Simulation summary

With r²SCAN, we obtain for InNbO4 [Cmcm] a 5s-projected electron count per In site in the occupied bands of 0.5, a VBM-referenced center of mass of the occupied In 5s partial DOS of -4.95 eV, a 5p-projected electron count per In site in the occupied bands of 0.7, a VBM-referenced center of mass of the occupied In 5p partial DOS of -3.27 eV, a 4d-projected electron count per Nb site in the occupied bands of 2.6 and a VBM-referenced center of mass of the occupied Nb 4d partial DOS of -2.93 eV.